Compound & Symmetry & Case & Method & E$_{surf}$ [J/m2] \\
\hline
BaZrN$_2$(001) slab & P4/nmm & - & LDA & 0.70 \\
CuGeO$_3$ (copper germanate) & P2$_1$/c & (100) surface plane & r2SCAN+U+rVV10 & 0.90 \\